Computed values

1. TaWIr2 in Pmmm: r2SCAN meta-GGA Ta 5d PDOS per atom integrated over occupied states 4.0, centre of gravity of the occupied Ta 5d states with respect to the Fermi energy -2.93 eV, W 5d PDOS per atom integrated over occupied states 4.9, centre of gravity of the occupied W 5d states with respect to the Fermi energy -3.04 eV, Ir 5d PDOS per atom integrated over occupied states 7.9, centre of gravity of the occupied Ir 5d states with respect to the Fermi energy -3.46 eV
2. LaCeN2I in P21/m: HSE06 hybrid DFT theoretical lowest direct bandgap 2.77 eV, theoretical band-gap energy (incl. SOC) 2.59 eV, theoretical SOC-corrected minimum direct gap 2.71 eV
3. CaCeCuSe3 in Cmcm: r2SCAN+rVV10 shifted to the HSE06 gap theoretical blueshift of the absorption onset from the bandgap 1.43 eV, energy at which direct absorption first reaches 10 per micrometre 3.76 eV, direct optical absorption coefficient α at λ = 589 nm 0.00 per μm, ideal solar cell efficiency for a 0.5 μm thick absorber with direct absorption only 5.3 %
4. LiMnVF₆ in P321: r2SCAN+U mean net atomic charge of Li from Bader analysis 0.92 e, mean net atomic charge of Mn from Bader analysis 1.68 e, mean net atomic charge of V from Bader analysis 2.13 e, mean net atomic charge of F from Bader analysis -0.79 e
5. Y₃BS₆ in Cmc2₁: r2SCAN meta-GGA hole effective mass along c 0.61 m_0, a-axis hole mass m_h,a 12 m_0, m*_h,b 29 m_0
6. Ag₃Zn₂ in Immm: r2SCAN meta-GGA unscreened Drude plasma energy 8.87 eV, smallest principal value of unscreened ħω_p 7.46 eV, plasmonic FOM (−Re ε/Im ε) at 633 nm 2.5, solar absorptance of an opaque sample 15 %, daylight transmission at 10 nm thickness 39 %, width of the energy range where the principal components of Re ε differ in sign 0.00 eV
7. ZrCoZnAl in F4̄3m: r2SCAN meta-GGA Zr 4d contribution to N(E_F) in states per eV per Zr atom 0.17, Co 3d contribution to N(E_F) in states per eV per Co atom 0.40, Zn 3d contribution to N(E_F) in states per eV per Zn atom 0.007, Al 3p contribution to N(E_F) in states per eV per Al atom 0.078
8. C₇H₇BBr₂O₄ in P1̄: r2SCAN with spin–orbit coupling magnitude of the valence-band spin splitting 0.00 meV, valence-band spin-splitting coefficient α 0.00 eV Å, energy separation of the spin-split conduction bands 0.00 meV, conduction-band spin-splitting constant α 0.00 eV Å
9. CaMgAl in Imma: r2SCAN meta-GGA (remark: metallic, and in good metals electrons carry most of the heat) κ_el at 300 K from the Wiedemann–Franz relation 49 W m⁻¹ K⁻¹, B/G ratio 1.33, speed of sound (longitudinal) 6.46 km s⁻¹, transverse wave speed c_T 3.95 km s⁻¹, Debye-averaged speed of sound 4.37 km s⁻¹, Θ_D 449 K, minimum lattice thermal conductivity 0.95 W m⁻¹ K⁻¹
10. Rb2BaCdBr6 in P21/c: r2SCAN+rVV10 avg. Bader vol. (Rb) 29.3 Å3, avg. Bader vol. (Ba) 27.8 Å3, avg. Bader vol. (Cd) 17.0 Å3, avg. Bader vol. (Br) 42.7 Å3
11. NiAs-type CrSb: r2SCAN meta-GGA Cr spin moment magnitude (with SOC) 3.24 μ_B
12. Sr2ScGeSe5 in Cmc21: r2SCAN+rVV10 g(E_F) 0.056 per eV per atom
13. In₅Te in Cm: r2SCAN meta-GGA CIELAB lightness L* 89, redness (a*) -1, yellowness (b*) 0.00, C* 1
14. KAuTe in P6₃/mmc: r2SCAN+rVV10 avg. Bader vol. (K) 20.9 Å3, avg. Bader vol. (Au) 31.8 Å3, avg. Bader vol. (Te) 38.4 Å3
15. SrMgZn2O4 in I-42m: r2SCAN meta-GGA incompressibility 103 GPa
16. Ba₂SrReO₆ in R3̄: r2SCAN meta-GGA average rhenium spin moment with its induced spin polarisation included 1 μ_B
17. CoNi₂ in C2/m: r2SCAN meta-GGA Co 3d contribution to N(E_F) in states per eV per Co atom 0.92, Ni 3d contribution to N(E_F) in states per eV per Ni atom 1.17
18. Na₂Sr₃CeO₆ in C2/m: HSE06 hybrid DFT theoretical lowest direct bandgap 4.23 eV, theoretical band-gap energy (incl. SOC) 4.11 eV
19. CsRb₂ZrCl₈ in P2/m: r2SCAN+rVV10 Cs-site V_zz 3.12 ×10²¹ V/m², asymmetry parameter η of the Cs EFG tensor 0.50, magnitude of C_Q(Cs) 0.259 MHz, highest pure quadrupole resonance frequency of cesium 0.054 MHz, Rb-site V_zz -2.49 ×10²¹ V/m², asymmetry parameter η of the Rb EFG tensor 0.45
20. C₁₂H₁₂CoN₁₀O₂ in Aea2: r2SCAN+rVV10 mean net atomic charge of Co from Bader analysis 1.41 e, mean net atomic charge of C from Bader analysis 0.34 e, mean net atomic charge of O from Bader analysis -1.26 e, mean net atomic charge of N from Bader analysis -0.63 e, mean net atomic charge of H from Bader analysis 0.27 e
21. SrMg3Ag2 in C2/m: r2SCAN meta-GGA ρλ product along the least favorable axis 24.7 ×10⁻¹⁶ Ω m²
22. Ca₂Co₄Ge₃P in P4mm: r2SCAN meta-GGA g(E_F) 0.40 per eV per atom
23. Gd(NO₃)₃·6H₂O in P1̄: HSE06 hybrid DFT theoretical lowest direct bandgap 5.40 eV
24. Ac₂NTeF in I4̄m2: r2SCAN+rVV10 shifted to the HSE06 gap refractive index n (λ → ∞) 2.53, optical permittivity ε_opt 6.38, refractive index at 589 nm 2.71, long-wavelength refractive-index anisotropy 0.058, birefringence at 589 nm 0.105, energy at which direct absorption first reaches 1 per micrometre 2.76 eV